{"compound": "clean Ru(0001) surface", "system": "reaction SiH2(NEt2)2 → SiH(NEt2)2* + H* (SiH2(NEt2)2 = bis(diethylamino)silane) at a full inhibitor layer of aniline (bound by aniline → C6H6N* + ½ H2; 1.9 per nm²), 1.57 nm² cell", "method": "r2SCAN+rVV10", "Bader charge on the reacting Ru atom in the transition state [e]": -0.26, "Bader charge on the reacting Si atom in the transition state [e]": 2.27, "Bader charge on the reacting H atom in the transition state [e]": -0.20}